Simulation summary

tetragonal Hf1 O6 Pb2 Ti1 [P4mm, tetragonal], under biaxial strain of +2% in the (001) plane, other dimensions fixed / GGA-PBEsol / hole effective mass mh* harmonically averaged over directions 0.567 mₑ / E(ε) − E(0) 10.71 meV per atom / average in-plane stress (tensile positive) 6.373 GPa
matlockite-type SrFBr [P4/nmm, tetragonal], applied [001]–[110] shear of +3.6% / GGA-PBEsol / hole effective mass mh* harmonically averaged over directions 1.215 mₑ / E(ε) − E(0) 2.426 meV per atom / shear stress σs 1.015 GPa
tetragonal Ga2 Hg1 S4 [P-42m, tetragonal] / GGA-PBE (remark: doubtful) / hole effective mass mh* harmonically averaged over directions 0.903 mₑ
orthorhombic Mg2 O5 Zn3 [Imm2, orthorhombic], -0.75% (001) biaxial strain / r2SCAN+D3(BJ) (remark: doubtful) / hole effective mass mh* harmonically averaged over directions 0.899 mₑ